When TaNbP$_2$ (Pmm2) (+2% uniaxial strain along [010]) is calculated with MACE-MPA-0 (machine-learned potential), the volume per atom is 15.6 Å³/atom.
When Zn$_2$Hg$_4$S$_3$Te$_3$ (P3m1) is calculated with PET-MAD-S 1.6 (machine-learned potential), the volume per atom is 28.2 Å³/atom.
We ran DFT-PBE on CO$_2$ (P6$_4$22) and found that its E$_{form}$ is -0.52 eV per atom.
When Ru2GeSi (P21) (+1.5% biaxial strain in the (001) plane) is calculated with DFT-PBEsol, the length of lattice vector a is 4.825 Å, the lattice parameter b is 4.833 Å, the c-axis lattice parameter is 4.693 Å, the density is 9.191 g cm⁻³, the average nearest-neighbor distance is 2.413 Å and the shortest bond length from Ge to its first coordination sphere is 2.435 Å.
When Li$_2$PdO$_2$ (C2) is calculated with PW91 (remark: doubtful: it includes the strain energy of another functional's geometry), the E − E(Immm ordering) is 96.32 meV/atom.
When AgAlSSe (R3m) is calculated with DFT (LDA) (remark: without LO-TO splitting), the ω$_{max}$(Γ) is 519 cm^-1.
When Ni (Fm-3m) is measured, the Debye temperature is 450 K (low-temperature value). We ran r2SCAN+rVV10 on Ni (Fm$\bar{3}$m) and found that its Debye temperature from elastic wave velocities is 520.5 K.
When SrHfSb2Te2 (P4mm) is calculated with PET-OMat-S (machine-learned potential), the min. optical phonon freq. at Γ (imag. as negative) is 44.89 cm^-1.
When Hf$_2$Zr$_2$N$_3$ (R3m) (+1.6% biaxial strain in the (0001) plane) is calculated with r2SCAN+rVV10, the average DOS within approximately ±0.2 eV of the Fermi level is 0.610 states/eV per atom.
When TiTaCu$_6$ (Pmm2) is calculated with DFT-PBEsol, the volume per atom is 12.7 Å³/atom.
When Mg$_3$ZnSe$_4$ (Cm) is calculated with DFT-PBE, the E$_{form}$ is -1.11 eV per atom.
We ran PW91 on an isolated sheet of CuGaTe$_2$ and found that its average DOS within approximately ±0.2 eV of the Fermi level is 0.614 states/eV per atom.